Calculated properties

CdB2C8N8 in P-3m1 | LDA (remark: doubtful: it includes the strain energy of another functional's geometry) | E_form: 0.3 eV atom⁻¹
Ca2SiSe4 in Cmmm | SevenNet-l3i5 (machine-learned potential) | E_form: -1.2 eV atom⁻¹
RuF2Cl2 in Cmmm | LDA (remark: not the ground state) | E_form: -1.3 eV atom⁻¹
In3AlN3Sb in Pm | PET-MAD-S 1.6 (machine-learned potential) | E_form: -0.2 eV atom⁻¹